DFT results

| Compound | Symmetry | Case | Functional | Remark | Result |
|---|---|---|---|---|---|
| InP | P63mc | I3 (T2) stacking fault on (0001), repeated every 55 Å | r²SCAN | not checked against measurements; a shift away from the gap comes only from the repetition | calculated band gap narrowing 0.011 eV; valence band edge relative to the perfect crystal's -0.003 eV; conduction band edge relative to the perfect crystal's -0.014 eV |
| gas-phase dissociative ionization e⁻ + AsH2(NHtBu) → AsH(NHtBu) + H⁺ + 2 e⁻ | - | - | ωB97M-V//ωB97X-D3(BJ) | not checked against measurements | thermochemical threshold energy at 0 K 16.28 eV |
| Pd6P | P21/c | - | RPBE//rev-vdW-DF2 | not checked against measurements; counts from a falsely ferromagnetic state of an element | formation energy (from solid Pd and black phosphorus) -0.32 eV/atom |
| magnesium oxide | - | substitutional Ni impurity at the Mg site | HSE06 | this method missed its lab check on levels | emission width at 300 K (hole capture at charge -1) 0.79 eV |
| 6-cation-layer rutile (P42/mnm) GeO2(101) slab in vacuum | - | 2×1 cell, with 1 H2O taken up on each face per 46 Å² cell | one-shot HSE06 on r²SCAN+rVV10 orbitals and geometries | not checked against measurements; sensitive to the arrangement of H; the k-mesh can miss a band edge | electron affinity (from the bulk band edge, mean of both faces) 5.07 eV |
| gas-phase dissociation Y(tBu)Cl2⁻ → Y(tBu)Cl + Cl⁻ | - | - | ωB97M-V//ωB97X-D3(BJ) | not checked against measurements | dissociation energy at 0 K 2.87 eV |
| reaction IrCl(CO)3(g) + 1/4 [AlH(CH3)2]2(g) → Ir(s) + 1/2 Al(CH3)Cl2(g) + 3 CO(g) + 1/2 CH4(g) | - | - | r²SCAN+rVV10//rev-vdW-DF2 | this method missed its lab check, putting depositions too far uphill | electronic reaction energy 0.71 eV; reaction free energy with each gas at 1 bar (200 °C) -1.18 eV; reaction free energy with each gas at 1 bar (300 °C) -1.55 eV; reaction free energy with each gas at 1 bar (400 °C) -1.91 eV |
| In3AlAs4 (indium aluminum arsenide) | P-43m | Cl at an interstitial site, an ordered alloy | DD-RSH-CAM | a lower state may be missing; spin-orbit coupling matters here, and is left out; this method missed its lab check | transition level above valence band (+1/-1) 0.90 eV; transition level below conduction band (+1/-1) 0.25 eV |
| gas-phase reaction NbCl5 + H2O2 → Nb(OOH)Cl4 + HCl | - | - | transition-state theory with Eckart tunneling on PBE0-D3(BJ)//ωB97X-D3(BJ) | the same calculation in ωB97M-V missed its lab check on rates | log10 of the rate constant in cm³ molecule⁻¹ s⁻¹ (100 °C, high-pressure limit) -16.2; log10 of the rate constant in cm³ molecule⁻¹ s⁻¹ (200 °C, high-pressure limit) -15.7; log10 of the rate constant in cm³ molecule⁻¹ s⁻¹ (300 °C, high-pressure limit) -15.3; log10 of the rate constant in cm³ molecule⁻¹ s⁻¹ (400 °C, high-pressure limit) -15.0 |
| neutral Sr atom interacting with a neutral La atom in vacuum | - | lowest electronic state found, positive if the La end is positive | scalar-relativistic r²SCAN | - | dipole moment (2.4 Å apart) 0.95 D; dipole moment (2.6 Å apart) 1.87 D; dipole moment (2.8 Å apart) 0.75 D; dipole moment (3 Å apart) 1.56 D |
| perovskite-phase NaTaO3 | - | (001) film at -2% biaxial strain, space group Pnma | r²SCAN+rVV10 | not checked against measurements | share of O in the valence band edge 0.98; share of Ta in the conduction band edge 0.95; share of O in the conduction band edge 0.05 |
| MoO2Cl2 on Mo(321) | - | - | r²SCAN+rVV10//rev-vdW-DF2 | the same calculation in rev-vdW-DF2 missed its lab check on binding energies; some starts fell apart, so it may be short-lived | harmonic free energy of adsorption at 10 Pa (200 °C) -5.38 eV; harmonic free energy of adsorption at 10 Pa (300 °C) -5.09 eV; harmonic free energy of adsorption at 10 Pa (400 °C) -4.81 eV |
| gaseous MeNO2 | - | name: nitromethane | ωB97X-D3(BJ) | - | Hirshfeld charge on the CH3 group 0.19 e; Hirshfeld charge on the N atom 0.21 e; Hirshfeld charge on each O atom -0.20 e |
| second intermediate (Int2) for NH2O⁻ attack on Si(OSiH3)2(OH)-OSiH3 (a cluster representing SiO2) leading to Si–O bond rupture in water | - | 3 further explicit waters, etchant at 1 mol/L, associative path; at this point: adduct | ωB97M-V/SMD//B3LYP-D4 | - | Si-O Wiberg bond order (bond to the leaving group) 0.51; intrinsic atomic orbital charge on the central Si 1.77 e; intrinsic atomic orbital charge on the leaving O -1.02 e |
| gas-phase oxidative addition Ir(EtCp) + HI → IrH(EtCp)I | - | - | ωB97X-D3(BJ) | - | Hirshfeld charge on the Ir in the first reactant 0.04 e; I-H distance (reacting bond in the second reactant) 1.61 Å; I-H Mayer bond order (reacting bond in the second reactant) 0.99; Hirshfeld charge on the I in the second reactant -0.06 e |
| gas-phase dissociative ionization e⁻ + In(iPr-fmd)2 → In(iPr-fmd) + iPr-fmd⁺ (rearranged) + 2 e⁻ | - | iPr-fmd: N,N'-diisopropylformamidinato | ωB97M-V//ωB97X-D3(BJ) | not checked against measurements | thermochemical threshold energy at 0 K 7.18 eV |
| gas-phase ion-pair formation e⁻ + MePO3H2 → CH2P(O)(OH)2⁺ (rearranged) + H⁻ + e⁻ | - | parent molecule: methylphosphonic acid | ωB97M-V//ωB97X-D3(BJ) | not checked against measurements | thermochemical threshold energy at 0 K 11.79 eV |
| clean Ru(0001) surface | - | surface Ru atom (bonded to 9 Ru, and to C of the adsorbate; level with the adsorbate-free surface's top heavy atom; one of 3 alike) beside intact adsorbed aniline, coverage 0.99 per nm² | r²SCAN ΔSCF on r²SCAN+rVV10 geometries | its lab check passed, but had no case like this | core-level Ru 3d5/2 binding energy (from the Fermi level, calibrated to one measured line) 279.73 eV; core-level Ru 3d5/2 binding-energy shift (relative to the substrate's own line) -0.27 eV; initial-state part of the Ru 3d5/2 shift (relative to the substrate's own line) -0.26 eV; final-state (screening) part of the Ru 3d5/2 shift (relative to the substrate's own line) -0.01 eV |
| BuOH adsorbed on α-cristobalite SiO2(101) with 2.4 OSiMe3 and 2.4 OH per nm² | - | coverage 0.61 per nm², intact | rev-vdW-DF2//r²SCAN+rVV10 | not checked against measurements; one of several forms of this termination | adsorption energy (negative if bound) -0.81 eV |
| O vacancy in the near-interface region of crystalline monoclinic HfO2(001) on amorphous SiO2 | - | 1.7 Å into the monoclinic HfO2 from interface 2, at a site bonded to 3 Hf | HSE06 | one site in one model; not converged with the cell's size; this method missed its lab check | effective correlation energy U (charge +1) 0.02 eV |
| gas-phase ion-pair formation e⁻ + MeSH → SMe⁺ + H⁻ + e⁻ | - | parent molecule: methanethiol | ωB97M-V//ωB97X-D3(BJ) | not checked against measurements | thermochemical threshold energy at 0 K 12.09 eV |
| gaseous Al(Me-amd) | - | name: (N,N'-dimethylacetamidinato)aluminium | r²SCAN-D4//ωB97X-D3(BJ) | not checked against measurements; the ion is at best metastable; a dipole-bound anion wouldn't show in this basis | adiabatic electron affinity -0.06 eV |
| polar orthorhombic HfO2 (space group 29) with a cation-site Sn fraction of 6.25% | - | stress-free, one quasi-random Hf30Sn2O64 cell, lowest unconstrained path found for polarization reversal in 32 formula units | HSE06 on r²SCAN+rVV10 geometries | - | calculated band gap (at the transition state) 5.61 eV |
| low-density a-InGaZnO4 (ρ = 5.24 g/cm³) | - | Zn atom (bonded to 3 O at 1.89 Å), defect-free, quenched sample 4 | r²SCAN | such values missed their lab check; a learned potential made the glass | quadrupole coupling C_Q of ⁶⁷Zn 55.9 MHz; field-gradient asymmetry η 0.06 |